{"formula": "Fe2Ge", "case": "thin film exposing the (10-10) face, thickness ~11 Å, Ni replacing the outermost Fe atoms", "xc": "DFT-r2SCAN", "net magnetic moment μ [μB per atom]": 1.35}
{"formula": "ScMnGe", "sg": "P-62m, #189", "case": "(10-10) surface plane, 22.6 Å thin film", "xc": "DFT-PBEsol", "net magnetic moment μ [μB per atom]": 0.75}